First-principles data

Formula & System & Functional & Remark & Result \\
\hline
atomic Al adsorbed on Al/Rh-terminated RhAl(110) precovered with 8.9 O per nm² & supercell area of 1.01 nm² & optB88-vdW//rev-vdW-DF2 & the same calculation in rev-vdW-DF2 missed its lab check on clean surfaces; the surface itself rearranges; may include a further rebuilding of the surface & formation energy relative to Al(s) -2.25 eV; E$_{ads}$ − E$_{ads}$(clean surface), positive if weaker -1.61 eV \\
monoclinic HfO$_2$ & Sr–S complex (Sr$_{\mathrm{Hf}}$–S$_{\mathrm{O}}$), q = +2, 3-coordinate O site, point group C1 & PBEsol at r2SCAN's lattice & - & average distance between the defect S atom and 2 neighboring O atoms 1.679 Å \\